DFT results

Task: estimate the r2SCAN+D3(BJ)-ATM result for lithium tantalum oxide (LiTa3O8) (space group Cm, No. 8) (remark: doubtful).
Answer: hole conductivity effective mass (directional harmonic mean) 3.937 m0

Q: What does HSE06 give for lithium lead fluoride (Li2PbF6) (space group P-31m, No. 162) (remark: doubtful)?
A: The hole conductivity effective mass (directional harmonic mean) is 2.128 m0.

Q: What does AM05 give for aluminum niobium oxide (AlNbO4) (space group F-43m, No. 216) (remark: doubtful)?
A: The hole conductivity effective mass (directional harmonic mean) is 2.201 m0.

Q: What does r2SCAN give for sodium indium hydride (NaInH4) (space group Cmcm, No. 63)?
A: The hole conductivity effective mass (directional harmonic mean) is 1.007 m0.

Q: What does TASK give for HgZn2S2Te (space group P3m1, No. 156)?
A: The hole conductivity effective mass (directional harmonic mean) is 0.283 m0.

Task: estimate the AM05 result for B4As3P (space group P-43m, No. 215).
Answer: hole conductivity effective mass (directional harmonic mean) 0.250 m0, Voigt–Reuss–Hill shear modulus 136.2 GPa, VRH-averaged elastic modulus E 312.2 GPa, ω_max(Γ) of the simulation cell 749.5 cm⁻¹, mixing enthalpy with respect to F-43m BP and F-43m BAs 10.82 meV/atom and Poisson's ratio νH in the Hill approximation 0.146

Q: What does PBEsol give for SbAlF6 (space group R-3, No. 148) (remark: doubtful)?
A: The hole conductivity effective mass (directional harmonic mean) is 3.613 m0.

Q: What does AM05 give for sodium lutetium telluride (NaLuTe2) (space group R-3m, No. 166)?
A: The hole conductivity effective mass (directional harmonic mean) is 0.283 m0.